Computed values

When Co1 Ti1 Y1 (#129) is calculated with r²SCAN, the volume per atom is 18.9 Å^3/atom.

We ran r2SCAN+rVV10 shifted to the HSE06 gap on Cs2K3TlBr6 (C2/m) and found that its refractive index n (λ → ∞) is 1.71, its optical dielectric constant is 2.93, its optical constant n at 589 nm is 1.75, its optical birefringence (λ → ∞) is 0.013, its birefringence value (Δn) at λ = 589 nm is 0.016 and its Abbe no. is 28.

We ran r²SCAN on As4 Hf1 Ni2 Pd2 Ti2 (#6) and found that its electric field gradient (EFG) V_zz at hafnium nuclei is -6.56 ×10²¹ V/m², its EFG asymmetry parameter η at the Hf site is 0.63, its Hf NQCC (absolute value) is 535 MHz and its position of the highest-frequency peak in the hafnium NQR spectrum is 110 MHz.

When Ag2 Ba1 S3 Se1 Si1 (#1) is calculated with HSE, the calculated band-gap energy is 1.79 eV.